Simulation summary

Formula	Symmetry	Functional	Remark	Result
RbK(NO3)2	C2/c	DFT-r2SCAN	-	electric field gradient V_zz at Rb -1.64 ×10²¹ V/m²; EFG asymmetry (Rb) 0.30; size of the Rb NMR quadrupolar coupling C_Q 5.30 MHz; maximum rubidium nuclear quadrupole resonance (NQR) frequency 2.69 MHz; electric field gradient V_zz at K -0.50 ×10²¹ V/m²; EFG asymmetry (K) 0.97
RhIrP	F-43m	DFT-r2SCAN	metallic, and in good metals electrons carry most of the heat	ratio of bulk modulus to shear modulus 2.71; speed of longitudinal sound waves 5.66 km s⁻¹; shear-wave speed c_s 2.81 km s⁻¹; average sound velocity 3.16 km s⁻¹; Debye temperature T_D 389 K; minimum phonon thermal conductivity 1.1 W/(m·K)
K3HCl2	P-3m1	r2SCAN+rVV10	-	effective mass of electrons 0.49 m0
SrCuNiF6	C2	r2SCAN+U	-	valence band edge splitting ΔE_v between spin channels 0.42 eV; energy separation between the spin-up and spin-down conduction band minima 2.48 eV
Y2Ag2Sn	P4/mbm	DFT-r2SCAN	-	Drude plasma energy ħΩ_p 3.85 eV; Fermi-surface rms average of v_F 5.32 ×10⁵ m/s; product of electrical resistivity ρ and carrier mean free path λ 19.5 ×10⁻¹⁶ Ω m²; minimum plasma energy ħω_p 2.64 eV; maximum plasma energy ħω_p 5.52 eV; ρλ product along the best axis 9.91 ×10⁻¹⁶ Ω m²
FeInCr2O8	C2/m	r2SCAN+U shifted to the HSE06 gap	-	refractive index at 589 nm for light polarized at 24° to a 1.43; refractive index at 589 nm for light polarized along b 1.20; principal index of refraction at λ = 589 nm with vibration direction 23° from c 2.02
Rb14Ba2O9	P-3	r2SCAN+rVV10	-	average Bader charge of Rb 0.76 e; average Bader charge of Ba 1.37 e; average Bader charge of O -1.49 e
Eu3IrO7	Cmcm	DFT-r2SCAN	-	Drude plasma energy ħΩ_p 0.59 eV; Fermi-surface rms average of v_F 0.56 ×10⁵ m/s; product of electrical resistivity ρ and carrier mean free path λ 89.1 ×10⁻¹⁶ Ω m²; minimum plasma energy ħω_p 0.49 eV; maximum plasma energy ħω_p 0.74 eV; ρλ product along the best axis 59.2 ×10⁻¹⁶ Ω m²
Sc4PS3	Pm-3m	DFT-r2SCAN	-	real part of the dielectric constant at a wavelength of 633 nm -1.2; ε″(633 nm) 2.0
Fe2Co	Cmmm	DFT-r2SCAN	-	log-log slope of magnetic moment versus volume 0.41; bulk modulus of elasticity 198 GPa
SrYCuS3	Pnma	DFT-r2SCAN	-	computed band-gap energy 1.53 eV
Mo6ZnSi	Pm-3	DFT-r2SCAN	-	lightness (L*) 81; color coordinate a* -1; b* 1; CIE 1976 a,b chroma 2
C12H10Br2N2Zn	P-1	r2SCAN + SOC	-	electronic band gap at the r2SCAN+SOC level 2.18 eV
Ba3Ga2Sn2	Immm	DFT-r2SCAN	-	real part of the dielectric constant at a wavelength of 633 nm 9.2; ε″(633 nm) 15
RbNa3Ag2Bi2	Pm	r2SCAN shifted to the HSE06 gap + SOC	-	refractive index at 589 nm for light polarized along b 3.41; refractive index at 589 nm for light polarized at 20° to a 3.00; principal index of refraction at λ = 589 nm with vibration direction 31° from c 4.38
MoNi2Si2	P4/mbm	DFT-r2SCAN	-	average Bader charge of Mo 0.39 e; average Bader charge of Ni -0.46 e; average Bader charge of Si 0.26 e
BaMg8Al4	I4/mmm	DFT-r2SCAN	-	electric field gradient V_zz at Al -0.64 ×10²¹ V/m²; EFG asymmetry (Al) 0.55; size of the Al NMR quadrupolar coupling C_Q 2.26 MHz; maximum aluminum nuclear quadrupole resonance (NQR) frequency 0.643 MHz
CaSc2SiN4	Cmcm	DFT-r2SCAN	-	NN Si–N separation 1.70 Å; NN Sc–N separation 2.13 Å; NN Ca–N separation 2.55 Å
YIrAl11	C2/m	DFT-r2SCAN	-	ħω_p (intraband, unscreened) 5.47 eV; smallest principal Drude plasma energy ħω_p 4.52 eV; lowest-energy plasmon 16.36 eV; quasi-static Q_LSPR (−ε_1/ε_2) at 633 nm 0.68; solar absorptance of an opaque sample 25 %; fraction of daylight transmitted by a 10-nm-thick film 14 %
Sc5CBi2Sb	P4/mmm	DFT-r2SCAN	-	ħω_p (intraband, unscreened) 2.26 eV; smallest principal Drude plasma energy ħω_p 1.75 eV; lowest-energy plasmon 14.88 eV; solar absorptance of an opaque sample 57 %; fraction of daylight transmitted by a 10-nm-thick film 34 %; hyperbolic window width 0.00 eV
BaPd3Cu2	P6/mmm	DFT-r2SCAN	-	ħω_p (intraband, unscreened) 3.36 eV; smallest principal Drude plasma energy ħω_p 3.03 eV; lowest-energy plasmon 7.62 eV; solar absorptance of an opaque sample 46 %; fraction of daylight transmitted by a 10-nm-thick film 21 %; hyperbolic window width 0.00 eV
Sc2AuAl	P4/mmm	DFT-r2SCAN	-	computed band-gap energy 0.00 eV
Pd3Ag	Pmm2	DFT-r2SCAN	-	magnetic moment per atom 0.06 μB per atom
Fr2GeF6	P-3m1	r2SCAN shifted to the HSE06 gap + SOC	-	long-wavelength refractive index 1.52; ε_∞ 2.31; real refractive index (589 nm) 1.53; Δn (long-wavelength limit) 0.007; birefringence Δn at 589 nm 0.007; Abbe value 87